Computed values

Compound; Symmetry; System; Functional; Calculated minimum direct band gap [eV]
BaSr2Zn3O6; C2; at 3 GPa; HSE06; 3.989